First-principles data

formula	space group	system	functional	remark	result
ordered Si2.5Ge1.5C	Cm, No. 8	-	SOGGA	-	mean density of states in a window of roughly ±0.2 eV centred on EF 0.073 states/eV per atom
intermetallic Mo3Al2	P4/mbm, No. 127	-	r2SCAN+rVV10	-	mean density of states in a window of roughly ±0.2 eV centred on EF 0.740 states/eV per atom
ordered LaP0.2Sb0.8	I4/mmm, No. 139	-	GAM	-	mean density of states in a window of roughly ±0.2 eV centred on EF 0.123 states/eV per atom
intermetallic TaCo	Pm-3m, No. 221	(001) plane strained biaxially by -3%, remaining dimensions unchanged	r2SCAN meta-GGA	not the ground state	mean density of states in a window of roughly ±0.2 eV centred on EF 0.331 states/eV per atom; average band velocity magnitude at EF 4.993 10⁵ m/s; spin polarization near the Fermi level 38.18 %; largest atomic spin magnetic moment 1.625 μB
LaCuO3 (lanthanum copper oxide)	R-3c, No. 167	uniaxial strain ∥ [0001]: -1%	PBEsol+D3(BJ)	-	mean density of states in a window of roughly ±0.2 eV centred on EF 0.266 states/eV per atom
Ir2Si	I4/mmm	on the lattice of Pt2Si	DFT (PBEsol)	-	mean density of states in a window of roughly ±0.2 eV centred on EF 0.836 states/eV per atom; average band velocity magnitude at EF 6.419 10⁵ m/s; GH 57.15 GPa; Hill Young's modulus EH 158.0 GPa; elastic stiffness constant C11 312.3 GPa; elastic stiffness constant C12 279.4 GPa
NbTiMoS6 (niobium titanium molybdenum sulfide)	P3m1, No. 156	(0001) plane strained biaxially by +2%, remaining dimensions unchanged	GFN1-xTB (tight binding)	doubtful: it relaxed to a cell whose proportions differ from the given one's by over 8%	mean density of states in a window of roughly ±0.2 eV centred on EF 0.731 states/eV per atom; ΔE vs. the undeformed cell 7.490 meV per atom; average in-plane normal stress (+ tensile, − compressive) 3.240 GPa
intermetallic HoFe3Au2	P6/mmm, No. 191	in the unit cell of HoFe3Cu2	PBEsol+U	-	mean density of states in a window of roughly ±0.2 eV centred on EF 0.925 states/eV per atom; spin polarization near the Fermi level -26.46 %; largest atomic spin magnetic moment 3.807 μB